## 180° domain wall on the (010) plane of Pca2_1 Hf₀.₇₅Zr₀.₂₅O₂, with the tetragonal pattern kept and the polar layers in register, cations ordered with one Zr in each 12-atom cell
PBEsol results
remark: not checked against measurements
wall energy: 373.3 mJ/m²
Eb for whole-wall migration by one step, oxygen staying within its cation tetrahedron: 58.0 mJ/m²
change of P across the DW, with O remaining inside its cation tetrahedron: 108.8 μC cm⁻²

## sapphire (aluminium oxide), Si-C pair (Si_Al–C_Al), charge +2, C3 symmetry, local vibrational mode: the 2nd highest of 2, mostly of atoms other than the defect's C and Si
RPBE at r2SCAN's lattice results
remark: its lab check passed, but had no case like this
harmonic vibrational frequency (80-site supercell, single k-point): 1023 cm⁻¹